Computed values

formula, symmetry, case, functional, remark, result
SnZnCa₂, "P4/mmm, No. 123", -, OFR2, -, formation energy from the elements -0.47 eV per atom
Al₄NiSi, "P4/mmm, No. 123", -, HSE06, -, volume per atom 16.3 Å3/atom
Au₆PdCd, "I4/mmm, No. 139", -, HSE06, -, formation energy from the elements -0.16 eV per atom
ordered NaMgP₀.₅As₀.₅, "P4mm, No. 99", -, r2SCAN, -, reciprocal of the direction-averaged inverse hole effective mass 0.418 m_e
AgLuFr₂I₅Br, "I4mm, No. 107", -, OFR2, -, formation energy from the elements -1.51 eV per atom
NbTaSrBa₃O₉, "P3m1, No. 156", -, SevenNet-0 (machine-learned potential), -, volume per atom 16.3 Å3/atom
Sc2AuCuGe2, P3m1, -, PBEsol, -, theoretical band gap 0.00 eV
AgH, "P6₃/mmc, No. 194", -, HISS, -, theoretical band gap 0.00 eV
SnPtSeS₂, "C2/m, No. 12", -, rVV10, without LO-TO splitting, highest Γ-point phonon frequency 346 1/cm
AlIr₂ZrY, "I4̄m2, No. 119", uniaxial [001] strain of -2.4%, r2SCAN, -, lowest q = 0 optical phonon frequency ν_opt (minus sign if imaginary) 84.18 1/cm
CsKAuP, P21/m, -, r2SCAN, without LO-TO splitting, highest Γ-point phonon frequency 306 1/cm
WPt2Ni, I4/mmm, -, HISS, without LO-TO splitting, highest Γ-point phonon frequency 232 1/cm
Ir₂NbTi₃, "Cmmm, No. 65", -, BLYP, -, density of states within about 0.2 eV of the Fermi energy 0.557 states/eV per atom
Rh₅Ag₂, "I4/mmm, No. 139", uniaxial [001] strain of +3%, PET-OMat-S (machine-learned potential), -, volume per atom 15.3 Å3/atom
AlB₃As₄, "R3m, No. 160", at a pressure of 16 GPa, TPSS, -, density of states within about 0.2 eV of the Fermi energy 0.106 states/eV per atom
In₃V₂Nb, "C2/m, No. 12", -, rev-vdW-DF2, -, formation energy from the elements 0.20 eV per atom
MgCd3SSe3, R3m, -, r²SCAN+rVV10, -, reciprocal of the direction-averaged inverse hole effective mass 0.354 m_e
ordered LiMg₀.₅Cd₀.₅, "Fm3̄m, No. 225", -, HSE06, -, density of states within about 0.2 eV of the Fermi energy 0.319 states/eV per atom; average vF 11.04 10⁵ m/s
HgCs₂Po₂, "C2/m, No. 12", uniaxial [001] strain of +0.5%, PBEsol+D3, -, "theoretical direct gap Eg,dir 1.070 eV"
Li3YSc2S3Te3, P31m, -, HLE16, -, reciprocal of the direction-averaged inverse hole effective mass 0.473 m_e
PtLaAs, "I4₁md, No. 109", -, LDA+SOC, -, theoretical band gap 0.00 eV
Cu3Si2, R-3m, -, PBEsol, -, density of states within about 0.2 eV of the Fermi energy 0.268 states/eV per atom
Mo₂Nb₂CN₃, "P3m1, No. 156", -, PBEsol, -, volume per atom 10.3 Å3/atom
ordered Ta₀.₂₅Nb₀.₇₅NiGa, "P4̄3m, No. 215", -, HSE06, -, density 8.748 g/cm^3; average nearest-neighbor distance ⟨dNN⟩ 2.466 Å; a-axis lattice constant 5.696 Å; Ta–neighbour distance averaged over the 4 closest atoms 2.466 Å; Nb–neighbour distance averaged over the 4 closest atoms 2.467 Å